Formula, Case, Theory, Remark, Result
α-quartz SiO₂(0001) with a surface F density of 9.7 nm⁻², "etch step (*O)2SiF2 + CF4(g) → (*O)SiF3 + *OCF3 (CF4 breaking the Si-O back bond), 1.44 nm² supercell", HSE06-D3(BJ)//r2SCAN+rVV10 with a ωB97M-V cluster correction, not checked against measurements, energy change on adsorption of the intact reactant (negative if bound) -0.14 eV; energy change on forming the product from the separated reactants 1.64 eV
Si(001)-(2×1)-H surface with SB steps (rebonded), "reaction SiHCl(g) + H* → SiH2Cl* (insertion in a surface bond) at a surface Si atom that is rebonded to a step, surface cell area 4.73 nm²", HSE06-D3(BJ)//r2SCAN+rVV10, not checked against measurements, "energy of adsorption before reaction, with negative values for bound states -1.25 eV; best-site reaction energy, separated reactants to product (best of the sites found) -2.65 eV"
clean Al(111), "reaction SiMe3(NMe2) → SiMe3* + NMe2* (dissociative adsorption), surface cell area 1.10 nm²", r2SCAN+rVV10, not checked against measurements, "energy of adsorption before reaction, with negative values for bound states -0.63 eV; E(product) − E(separated reactants) -0.03 eV"
Si(001)-(2×1)-Cl surface, "reaction SiH4(g) + Cl* → H* + SiH3Cl(g) (exchange with a surface group; the two bonds swap partners) at a surface Ge atom next to Si, surface cell area 2.36 nm²", RPBE//r2SCAN+rVV10, not checked against measurements, "energy of adsorption before reaction, with negative values for bound states 0.08 eV"
bare α-Al2O3(0001), "ligand transfer O* + SO2Cl2 → O-SO2Cl* + Cl*, which hands Cl to a top Al atom (originally bonded to 3 O), 1.37 nm² cell", ωB97M-V//r2SCAN+rVV10, not checked against measurements, energy of adsorption before the reaction step (negative if bound) -1.22 eV; energy of the product relative to the separated reactants -2.79 eV
otherwise H-covered Ge(110), "reaction SbH3(g) → SbH2* + H* (dissociative adsorption) at two bonded surface atoms (bare Ge and bare Ge), 1.36 nm² cell", rev-vdW-DF2//r2SCAN+rVV10, not checked against measurements, "energy of adsorption before reaction, with negative values for bound states -0.52 eV; E(product) − E(separated reactants) -1.66 eV"
"AlN(10-10), with one F on each top Al and one H on each top N", "etch step *NH + HBr(g) → Br (on 1 Al) + *NH-H (HBr splitting its H-Br bond), 0.93 nm² cell", RPBE//r2SCAN+rVV10, not checked against measurements, energy change on adsorption of the intact reactant (negative if bound) 0.03 eV; energy change on forming the product from the separated reactants 2.40 eV
bare β-Si3N4(0001), "reaction AlMe2(OiPr) → AlMe(OiPr)* + Me* (dissociative adsorption), 1.50 nm² cell", RPBE//r2SCAN+rVV10, not checked against measurements, "energy of adsorption before reaction, with negative values for bound states -3.27 eV; E(product) − E(separated reactants) -4.36 eV; best-site reaction energy, separated reactants to product (best of the sites found) -4.53 eV"
otherwise H-terminated 4H-SiC(0001) with bilayer steps, "reaction N2(g) → N2* (addition to dangling bonds; one N atom bonds to each site) at two neighbouring atoms of a step's edge (bare C and bare C), surface cell area 2.62 nm²", HSE06-D3(BJ)//r2SCAN+rVV10, not checked against measurements, "energy of adsorption before reaction, with negative values for bound states -0.15 eV; E(product) − E(separated reactants) 0.52 eV"
"m-HfO₂(001), clean surface", "etch step SF6(g) → 2 F (each on 2 Hf) + SF4 (on 1 O) (SF6 breaking its S-F bond), surface unit cell of 1.06 nm²", HSE06-D3(BJ)//r2SCAN+rVV10, "not checked against measurements; the surface is metastable, as it has a lower form", energy of adsorption before the reaction step (negative if bound) -0.34 eV; energy of the product relative to the separated reactants -3.54 eV
clean W(110), "etch step NF3(g) → F (on 1 W) + NF2 (on 1 W) (NF3 breaking its N-F bond), surface unit cell of 1.13 nm²", RPBE//r2SCAN+rVV10, not checked against measurements, energy of adsorption before the reaction step (negative if bound) 0.23 eV; energy of the product relative to the separated reactants -3.24 eV